Computed values

La2Pt4Al3 (space group Cmce)
functional: r²SCAN
interband ε2 (3 eV): 12
interband ε2 (5 eV): 8.9

YTi4Ir5 (space group P4/mmm)
functional: r²SCAN
interband ε2 (3 eV): 23
interband ε2 (5 eV): 14